Calculated properties

L12 PdCu3 [Pm-3m], vanadium-on-copper substitution, substituted fraction x = 1/24 by GGA-PBEsol -> density of states within about 0.4 eV of the Fermi level 0.399 states/eV per atom, spin polarisation near the Fermi level 8.32 %, net spin moment of the cell 0.572 μB, largest spin moment on one atom 0.510 μB